DFT results

Crystal & Case & Method & Remark & E(solute at its as-cleaved free-surface site) − E(solute on a substitutional site in bulk Cu) [eV] \\
\hline
silicon at the Σ13 (510)[001] symmetric tilt boundary of face-centered cubic Cu & Γ = 1/0.98 atoms/nm² & r2SCAN & not checked against measurements & -0.41 \\